Computed values

Co1 Ni4 (I4/m) | mBEEF | density of states within about 0.2 eV of the Fermi level 0.912 states/eV per atom | spin polarisation near the Fermi level -70.07 % | largest spin moment on one atom 1.893 μB